Computed values

formula  method  remark  lg(k$_{des}$/s⁻¹) at T = 200 °C  lg(k$_{des}$/s⁻¹) at T = 300 °C  lg(k$_{des}$/s⁻¹) at T = 400 °C
Rh(211) with adsorbed C$_2$H$_4$  detailed balance with unit sticking on RPBE//rev-vdW-DF2  the same calculation in rev-vdW-DF2 missed its lab check on binding energies  6.9  8.5  9.6
SiH$_3$CH$_3$ on Si-terminated NiSi$_2$(111)  detailed balance with unit sticking on rev-vdW-DF2  this method missed its lab check on binding energies  12.3  12.6  12.8